Computed values

Ag5Pb2O6 in P-31m, In-for-Pb substitution (InPb), 1 in 4 | BLYP | near-Fermi-level density of states (DOS, window half-width ≈ 0.4 eV) 0.071 states/eV per atom
MgYPd in P-62m | GGA-PBEsol | near-Fermi-level density of states (DOS, window half-width ≈ 0.4 eV) 0.744 states/eV per atom
NiAl3 (nickel trialuminide) in Pnma, Fe-for-Al substitution (FeAl) (3-fold site), 1 in 24 | r2SCAN+rVV10 | near-Fermi-level density of states (DOS, window half-width ≈ 0.4 eV) 0.316 states/eV per atom | spin polarisation in the vicinity of the Fermi level -6.88 % | net μ_spin per cell 2.653 μ_B | largest local spin magnetic moment μ_spin 2.704 μ_B
Mg3VRh4 in R-3m | OFR2 | near-Fermi-level density of states (DOS, window half-width ≈ 0.4 eV) 0.459 states/eV per atom
hexagonal tantalum diboride, Al-for-Ta substitution (AlTa), 25% Al | WC | near-Fermi-level density of states (DOS, window half-width ≈ 0.4 eV) 0.278 states/eV per atom
Ag6InSb in P4/mmm, neutral Sb vacancy (VSb), 32-atom cell | HSE | near-Fermi-level density of states (DOS, window half-width ≈ 0.4 eV) 0.232 states/eV per atom
Ta3AsP2 in P-6m2, Bi-for-P substitution (BiP), 1 in 8 | AM05 | near-Fermi-level density of states (DOS, window half-width ≈ 0.4 eV) 0.224 states/eV per atom
Nb5Si3 (pentaniobium trisilicide) in Fmmm, Pb-for-Nb substitution (PbNb) (4-fold site), 1 in 20 | r²SCAN | near-Fermi-level density of states (DOS, window half-width ≈ 0.4 eV) 0.430 states/eV per atom
TiV5Pt2 in P-4m2 | GGA-PBEsol | near-Fermi-level density of states (DOS, window half-width ≈ 0.4 eV) 1.097 states/eV per atom | Hill-averaged shear modulus G_H 108.3 GPa | VRH Young's modulus 280.6 GPa | highest Gamma-point phonon wavenumber of the calculated cell 357.0 cm^-1 | ΔH_mix relative to Ti3Pt (Pm-3n) and V3Pt (Pm-3n) -9.126 meV/atom | Poisson's ratio (Hill) 0.295
TiCu5Au4 in C2/m | GGA-PBEsol | near-Fermi-level density of states (DOS, window half-width ≈ 0.4 eV) 0.393 states/eV per atom | ΔH_mix relative to TiAu9 (C2/m) and TiCu9 (C2/m) -54.98 meV/atom
B2 CoAl in Pm-3m, Hf substituting for Al, 12.5% Hf | r2SCAN+rVV10 | near-Fermi-level density of states (DOS, window half-width ≈ 0.4 eV) 0.378 states/eV per atom | spin polarisation in the vicinity of the Fermi level 52.43 % | largest local spin magnetic moment μ_spin 0.364 μ_B
BaHfP2 in C2/m | HSE | near-Fermi-level density of states (DOS, window half-width ≈ 0.4 eV) 0.098 states/eV per atom
V3Cr2 in I4/mmm, Cu substituting for Cr, 1 in 10 | r²SCAN | near-Fermi-level density of states (DOS, window half-width ≈ 0.4 eV) 0.938 states/eV per atom
FeCo4Ni3B4 in Amm2, Ru-for-Co substitution (RuCo) (next to 4 B, 2 Co and 9 Ni), 1 in 12 | HSE | near-Fermi-level density of states (DOS, window half-width ≈ 0.4 eV) 0.253 states/eV per atom | spin polarisation in the vicinity of the Fermi level -24.55 % | net μ_spin per cell 28.55 μ_B | largest local spin magnetic moment μ_spin 3.033 μ_B
Hf2In in P2_1/m | OFR2 | near-Fermi-level density of states (DOS, window half-width ≈ 0.4 eV) 0.753 states/eV per atom
HfSnS2Te2 in P-3m1, neutral Sn vacancy (VSn), 24-atom cell | HSE06+D3(BJ) | near-Fermi-level density of states (DOS, window half-width ≈ 0.4 eV) 0.194 states/eV per atom
Ti4WAl2C3 in R3m, neutral W on the Ti site (WTi) (site 3 of 4), 40-atom cell | optPBE-vdW | near-Fermi-level density of states (DOS, window half-width ≈ 0.4 eV) 0.398 states/eV per atom
MoSi3C4 in Pmm2, neutral Mo vacancy (VMo), 32-atom cell | r2SCAN+SOC | near-Fermi-level density of states (DOS, window half-width ≈ 0.4 eV) 0.260 states/eV per atom
Ti3Fe8Al in P3m1, Mn-for-Ti substitution (MnTi) (next to 1 Al, 12 Fe and 3 Ti), 1 in 9 | optPBE-vdW (remark: doubtful) | near-Fermi-level density of states (DOS, window half-width ≈ 0.4 eV) 1.015 states/eV per atom | spin polarisation in the vicinity of the Fermi level 1.46 % | net μ_spin per cell 37.88 μ_B | largest local spin magnetic moment μ_spin 3.240 μ_B
ZrS in P4/nmm, Cl substituting for S, 1 in 16 | mBEEF | near-Fermi-level density of states (DOS, window half-width ≈ 0.4 eV) 0.549 states/eV per atom
Y3Pt8Cu in P1 | HSE | near-Fermi-level density of states (DOS, window half-width ≈ 0.4 eV) 0.431 states/eV per atom
Ag5Cu4 in I4mm, neutral Ag vacancy (site 4 of 5), 36-atom cell | HSE12 | near-Fermi-level density of states (DOS, window half-width ≈ 0.4 eV) 0.227 states/eV per atom
LaYIn6 in P-6m2, neutral Y-on-In antisite (site 2 of 2), 24-atom cell | HSE03 | near-Fermi-level density of states (DOS, window half-width ≈ 0.4 eV) 0.385 states/eV per atom
PtAgCuAl3 in Pmm2, neutral Pt-on-Ag antisite, 24-atom cell | GGA-PBEsol | near-Fermi-level density of states (DOS, window half-width ≈ 0.4 eV) 0.392 states/eV per atom